Simulation summary

Within r2SCAN+rVV10, AlN(0001) with a 3:4 F:top-layer Al ratio, after substitution of 2.0 N nm⁻² by 3 F apiece (cell area 1.00 nm²) (remark: a rebuilt layer, which a real surface needn't reach; from a provisional projection; the polar slab has an unscreened field) is found to have a mean ICOHP of the intact back bonds to F before the modification (lifted surface Al bonded to 1 F of the added atoms) of -2.78 eV and a mean ICOHP of the intact back bonds to F after the modification (lifted surface Al bonded to 1 F of the added atoms) of -5.81 eV.